r2SCAN+U run on Sr₂FeAlO₆ (P4/mmm, tetragonal), T = 300 K finished: cubic forces at classical thermal displacements percent of harmonic = 16, four phonon percent of heat carrying phonons scattering = 7, tunnelling percent of conductivity = 8
r2SCAN meta-GGA run on TaIr₇ (Fm3̄m, cubic), T = 300 K finished: cubic forces at classical thermal displacements percent of harmonic = 14, four phonon percent of heat carrying phonons scattering = 29
r2SCAN+U run on VO₂ (P1̄, triclinic), T = 600 K finished: cubic forces at classical thermal displacements percent of harmonic = 22, four phonon percent of heat carrying phonons scattering = 17, tunnelling percent of conductivity = 37
r2SCAN meta-GGA run on Ca₃Si₂As₄ (C2/c, monoclinic), T = 600 K finished: cubic forces at classical thermal displacements percent of harmonic = 27, four phonon percent of heat carrying phonons scattering = 12, tunnelling percent of conductivity = 14
r2SCAN meta-GGA run on MgPtO₃ (R3c, rhombohedral), T = 600 K finished: cubic forces at classical thermal displacements percent of harmonic = 19, four phonon percent of heat carrying phonons scattering = 6, tunnelling percent of conductivity = 2
r2SCAN+rVV10 run on Ba2MgBiAs (Cmc21), at 300 K finished: cubic forces at classical thermal displacements percent of harmonic = 19, four phonon percent of heat carrying phonons scattering = 6, tunnelling percent of conductivity = 3
r2SCAN meta-GGA run on Li₂CdSiO₄ (Pmn2₁, orthorhombic), T = 600 K finished: cubic forces at classical thermal displacements percent of harmonic = 24, four phonon percent of heat carrying phonons scattering = 12, tunnelling percent of conductivity = 16
r2SCAN+rVV10 run on HfSeS (P2₁/m, monoclinic), T = 600 K finished: cubic forces at classical thermal displacements percent of harmonic = 24, four phonon percent of heat carrying phonons scattering = 13, tunnelling percent of conductivity = 3
r2SCAN+U run on Mn₂CrO₄ (C2/c, monoclinic), T = 300 K finished: cubic forces at classical thermal displacements percent of harmonic = 16, four phonon percent of heat carrying phonons scattering = 3, tunnelling percent of conductivity = 2
r2SCAN meta-GGA run on AlSiP (P3m1), at 300 K finished: cubic forces at classical thermal displacements percent of harmonic = 15, four phonon percent of heat carrying phonons scattering = 8, tunnelling percent of conductivity = 0.00
r2SCAN+rVV10 run on orthorhombic SiP₂ (Pnma, orthorhombic), T = 600 K finished: cubic forces at classical thermal displacements percent of harmonic = 19, four phonon percent of heat carrying phonons scattering = 13, tunnelling percent of conductivity = 1
r2SCAN meta-GGA run on CaLa₂F₈ (C2/m, monoclinic), T = 300 K finished: cubic forces at classical thermal displacements percent of harmonic = 17, four phonon percent of heat carrying phonons scattering = 11, tunnelling percent of conductivity = 25